r2SCAN-D4//ωB97X-D3(BJ) gives the gas-phase dissociative ionization e⁻ + HfCpMe → HfMe⁺ + Cp + 2 e⁻ (remark: not checked against measurements) an Eth (thermochemical, 0 K) of 10.67 eV.

B2GP-PLYP-D3(BJ)//ωB97X-D3(BJ) predicts that the gas-phase dissociative ionization e⁻ + GaHF → GaF + H⁺ + 2 e⁻ (remark: not checked against measurements) has an Eth (thermochemical, 0 K) of 14.37 eV.